Computed values

monoclinic Ge1 O5 Sc2 (C2/c)
functional: r2SCAN
elongation of the equilibrium shape: 1.07
flatness of the equilibrium shape: 1.09
share of the equilibrium shape on its main form of face: 30 %
mean surface energy of the equilibrium shape: 1.206 J/m²
formation energy of a 5 nm particle: -2.994 eV per atom
sphericity of the equilibrium shape: 0.92

tetragonal Al4 C1 N2 O1 (I-42m)
functional: r2SCAN
elongation of the equilibrium shape: 1.05
flatness of the equilibrium shape: 1
mean surface energy of the equilibrium shape: 2.35 J/m²
formation energy of a 5 nm particle: -1.298 eV per atom
sphericity of the equilibrium shape: 0.91

hafnon (hafnium orthosilicate)
functional: r2SCAN+rVV10
elongation of the equilibrium shape: 1.38
flatness of the equilibrium shape: 1
share of the equilibrium shape on its main form of face: 50 %
mean surface energy of the equilibrium shape: 1.65 J/m²
formation energy of a 5 nm particle: -3.363 eV per atom
sphericity of the equilibrium shape: 0.90

YTa3N6 (P21/m)
functional: r2SCAN+rVV10
elongation of the equilibrium shape: 1
flatness of the equilibrium shape: 1.27
share of the equilibrium shape on its main form of face: 29 %
mean surface energy of the equilibrium shape: 1.728 J/m²
formation energy of a 5 nm particle: -1.290 eV per atom
sphericity of the equilibrium shape: 0.90

orthorhombic N4 Sc1 Ti3 (Cmmm)
functional: r2SCAN
elongation of the equilibrium shape: 1
flatness of the equilibrium shape: 1
mean surface energy of the equilibrium shape: 1.451 J/m²
formation energy of a 5 nm particle: -1.867 eV per atom
sphericity of the equilibrium shape: 0.81

β-Ga2O3 (C2/m)
functional: r2SCAN
elongation of the equilibrium shape: 1.28
flatness of the equilibrium shape: 1.49
share of the equilibrium shape on its main form of face: 41 %
mean surface energy of the equilibrium shape: 0.94 J/m²
formation energy of a 5 nm particle: -1.997 eV per atom
sphericity of the equilibrium shape: 0.817

triclinic La2 Mn1 N3 (P1)
functional: r2SCAN
elongation of the equilibrium shape: 1.06
flatness of the equilibrium shape: 1.05
share of the equilibrium shape on its main form of face: 18 %
mean surface energy of the equilibrium shape: 1.089 J/m²
formation energy of a 5 nm particle: -1.131 eV per atom
sphericity of the equilibrium shape: 0.91

bilayer ruthenate Ca3Ru2O7
functional: r2SCAN
elongation of the equilibrium shape: 1.01
flatness of the equilibrium shape: 1.31
share of the equilibrium shape on its main form of face: 40 %
mean surface energy of the equilibrium shape: 1.155 J/m²
formation energy of a 5 nm particle: -2.140 eV per atom
sphericity of the equilibrium shape: 0.88

ReIrGa2 (Fm-3m)
functional: r2SCAN
remark: with most of the surface rearranged
elongation of the equilibrium shape: 1
flatness of the equilibrium shape: 1
share of the equilibrium shape on its main form of face: 50 %
mean surface energy of the equilibrium shape: 1.458 J/m²
formation energy of a 5 nm particle: 0.151 eV per atom
sphericity of the equilibrium shape: 0.96

orthorhombic Sb5 Se1 (Imm2)
functional: r2SCAN+rVV10
elongation of the equilibrium shape: 1.02
flatness of the equilibrium shape: 1.024
share of the equilibrium shape on its main form of face: 19 %
mean surface energy of the equilibrium shape: 0.37 J/m²
formation energy of a 5 nm particle: 0.099 eV per atom
sphericity of the equilibrium shape: 0.96

GaSn2As (I-42d)
functional: r2SCAN+rVV10
elongation of the equilibrium shape: 1.02
flatness of the equilibrium shape: 1
mean surface energy of the equilibrium shape: 0.681 J/m²
formation energy of a 5 nm particle: 0.092 eV per atom
sphericity of the equilibrium shape: 0.93

Lu2WO6 (P2/c)
functional: r2SCAN
elongation of the equilibrium shape: 1.027
flatness of the equilibrium shape: 1.05
share of the equilibrium shape on its main form of face: 42 %
mean surface energy of the equilibrium shape: 1.08 J/m²
formation energy of a 5 nm particle: -3.174 eV per atom
sphericity of the equilibrium shape: 0.89

orthorhombic Cs1 Hg1 Lu1 Te3 (Cmcm)
functional: r2SCAN+rVV10
elongation of the equilibrium shape: 1.1
flatness of the equilibrium shape: 1.32
share of the equilibrium shape on its main form of face: 29 %
mean surface energy of the equilibrium shape: 0.38 J/m²
formation energy of a 5 nm particle: -1.015 eV per atom
sphericity of the equilibrium shape: 0.919

tetragonal In1 Ta3 (P4/mmm)
functional: r2SCAN+rVV10
elongation of the equilibrium shape: 1
flatness of the equilibrium shape: 1.14
share of the equilibrium shape on its main form of face: 23 %
mean surface energy of the equilibrium shape: 2.45 J/m²
formation energy of a 5 nm particle: 0.345 eV per atom
sphericity of the equilibrium shape: 0.95

CaCuSi2 (P21/m)
functional: r2SCAN
elongation of the equilibrium shape: 1.13
flatness of the equilibrium shape: 1.19
share of the equilibrium shape on its main form of face: 36 %
mean surface energy of the equilibrium shape: 1.01 J/m²
formation energy of a 5 nm particle: -0.286 eV per atom
sphericity of the equilibrium shape: 0.92

rhombohedral magnesium hexafluorogermanate (MgGeF6) (R-3)
functional: r2SCAN
elongation of the equilibrium shape: 1.06
flatness of the equilibrium shape: 1
share of the equilibrium shape on its main form of face: 99 %
mean surface energy of the equilibrium shape: 0.48 J/m²
formation energy of a 5 nm particle: -3.087 eV per atom
sphericity of the equilibrium shape: 0.81